{"formula": "Zr3Fe8Ga", "sg": "R3m, rhombohedral", "xc": "r2SCAN", "Bader partial charge averaged over Zr sites [e]": 1.38, "Bader partial charge averaged over Fe sites [e]": -0.49, "Bader partial charge averaged over Ga sites [e]": -0.18}
{"formula": "ZrNiPdGa", "sg": "F-43m, cubic", "xc": "r2SCAN", "Bader partial charge averaged over Zr sites [e]": 1.65, "Bader partial charge averaged over Ni sites [e]": -0.64, "Bader partial charge averaged over Pd sites [e]": -1.04, "Bader partial charge averaged over Ga sites [e]": 0.03}
{"formula": "La2Pt4GaSn3", "sg": "P-4m2, tetragonal", "xc": "r2SCAN", "Bader partial charge averaged over La sites [e]": 1.66, "Bader partial charge averaged over Pt sites [e]": -1.31, "Bader partial charge averaged over Ga sites [e]": 0.39, "Bader partial charge averaged over Sn sites [e]": 0.51}
{"formula": "hafnium monoboride (HfB)", "sg": "Cmcm, orthorhombic", "xc": "r2SCAN", "Bader partial charge averaged over Hf sites [e]": 1.36, "Bader partial charge averaged over B sites [e]": -1.36}
{"formula": "Ba2EuAlO5", "sg": "P21", "xc": "r2SCAN", "Bader partial charge averaged over Ba sites [e]": 1.56, "Bader partial charge averaged over Eu sites [e]": 2.02, "Bader partial charge averaged over Al sites [e]": 2.54, "Bader partial charge averaged over O sites [e]": -1.53}
{"formula": "Ti2Ru5AlB2", "sg": "P4/mbm, tetragonal", "xc": "r2SCAN", "Bader partial charge averaged over Ti sites [e]": 1.54, "Bader partial charge averaged over Ru sites [e]": -0.90, "Bader partial charge averaged over Al sites [e]": 1.97, "Bader partial charge averaged over B sites [e]": -0.26}
{"formula": "NiMnPdS4", "sg": "Imma, orthorhombic", "xc": "r2SCAN", "Bader partial charge averaged over Ni sites [e]": 0.74, "Bader partial charge averaged over Mn sites [e]": 1.29, "Bader partial charge averaged over Pd sites [e]": 0.32, "Bader partial charge averaged over S sites [e]": -0.59}
{"formula": "WNi4Pt5", "sg": "P4/mmm, tetragonal", "xc": "r2SCAN", "Bader partial charge averaged over W sites [e]": 0.98, "Bader partial charge averaged over Ni sites [e]": 0.40, "Bader partial charge averaged over Pt sites [e]": -0.52}
{"formula": "SrCa12Zn6", "sg": "Im-3", "xc": "r2SCAN", "Bader partial charge averaged over Sr sites [e]": -2.90, "Bader partial charge averaged over Ca sites [e]": 1.13, "Bader partial charge averaged over Zn sites [e]": -1.78}
{"formula": "C10H7BF2", "sg": "P21/c, monoclinic", "xc": "r2SCAN+rVV10", "Bader partial charge averaged over C sites [e]": -0.10, "Bader partial charge averaged over H sites [e]": 0.06, "Bader partial charge averaged over B sites [e]": 2.33, "Bader partial charge averaged over F sites [e]": -0.86}
{"formula": "ScRuIr2B", "sg": "P4/mmm, tetragonal", "xc": "r2SCAN", "Bader partial charge averaged over Sc sites [e]": 1.70, "Bader partial charge averaged over Ru sites [e]": -0.21, "Bader partial charge averaged over Ir sites [e]": -0.73, "Bader partial charge averaged over B sites [e]": -0.03}
{"formula": "LiNiGeO4", "sg": "Imma, orthorhombic", "xc": "r2SCAN+U", "Bader partial charge averaged over Li sites [e]": 0.90, "Bader partial charge averaged over Ni sites [e]": 1.45, "Bader partial charge averaged over Ge sites [e]": 2.50, "Bader partial charge averaged over O sites [e]": -1.21}
{"formula": "KGd2CuSe4", "sg": "Cmcm, orthorhombic", "xc": "r2SCAN+rVV10", "Bader partial charge averaged over K sites [e]": 0.81, "Bader partial charge averaged over Gd sites [e]": 1.84, "Bader partial charge averaged over Cu sites [e]": 0.33, "Bader partial charge averaged over Se sites [e]": -1.21}
{"formula": "Y5AlSe4", "sg": "I4/m, tetragonal", "xc": "r2SCAN", "Bader partial charge averaged over Y sites [e]": 1.66, "Bader partial charge averaged over Al sites [e]": -1.96, "Bader partial charge averaged over Se sites [e]": -1.58}
{"formula": "RbNaHg2I6", "sg": "R3", "xc": "r2SCAN+rVV10", "Bader partial charge averaged over Rb sites [e]": 0.83, "Bader partial charge averaged over Na sites [e]": 0.87, "Bader partial charge averaged over Hg sites [e]": 0.45, "Bader partial charge averaged over I sites [e]": -0.43}
{"formula": "Ti4VFe3", "sg": "P4/mmm", "xc": "r2SCAN", "Bader partial charge averaged over Ti sites [e]": 1.18, "Bader partial charge averaged over V sites [e]": -0.53, "Bader partial charge averaged over Fe sites [e]": -1.40}